Simulation summary

MACE-MPA-0 (machine-learned potential) predicts that monoclinic Al2GaAs3 (Cm) (Cm configuration, 44% heteroatomic pairs) has an energy relative to the Cm order with 39% unlike pairs of 0.215 meV/atom.